{"compound": "4H-SiC", "system": "Sc–Si complex (Sc_Si–Si_C), 4H, charge 0, S = 1/2, quasi-cubic C and Si sites, approx. C_3v symmetry", "method": "DD-PBE0 on HSE06 geometries", "spin population summed over all C atoms [electrons]": 0.25, "spin population summed over all Sc atoms [electrons]": 0.16, "spin population summed over all Si atoms [electrons]": 0.59}
{"compound": "C", "space_group": "Fd-3m", "system": "Mn on C's site, charge 0, spin 1/2, about D2d symmetry", "method": "HSE06 hybrid DFT", "spin population summed over all C atoms [electrons]": -0.08, "spin population summed over all Mn atoms [electrons]": 1.08}
{"compound": "quartz (SiO2)", "space_group": "P3221, #154", "system": "C–Cu complex (C_O–Cu_i), spin-1/2 center with charge +2 and roughly C1 symmetry", "method": "r2SCAN on HSE06 geometries", "remark": "may be spin-contaminated", "spin population summed over all C atoms [electrons]": 1.00, "spin population summed over all Cu atoms [electrons]": -0.12, "spin population summed over all O atoms [electrons]": 0.10, "spin population summed over all Si atoms [electrons]": 0.02}
{"compound": "monoclinic ZrO2", "system": "C–N complex (C_O–N_O), defect charge +2, S = 1/2, O positions (3 × Zr, d_avg = 2.09 Å) and (3 × Zr, d_avg = 2.09 Å), ~C1 point symmetry", "method": "r2SCAN on HSE06 geometries", "spin population summed over all C atoms [electrons]": 0.37, "spin population summed over all N atoms [electrons]": 0.20, "spin population summed over all O atoms [electrons]": 0.15, "spin population summed over all Zr atoms [electrons]": 0.28}
{"compound": "HfZrO4", "space_group": "Pc", "system": "C on O's site next to Sc on Hf's site, polar orthorhombic phase, Hf and Zr in alternate (001) planes, charge 0, spin 1/2, on the O site with 2 Hf and 1 Zr at a mean 2.11 Å, about C1 symmetry", "method": "HSE06 hybrid DFT", "remark": "this charge is never the stable one", "spin population summed over all C atoms [electrons]": 0.60, "spin population summed over all Hf atoms [electrons]": 0.09, "spin population summed over all O atoms [electrons]": 0.23, "spin population summed over all Sc atoms [electrons]": 0.01, "spin population summed over all Zr atoms [electrons]": 0.07}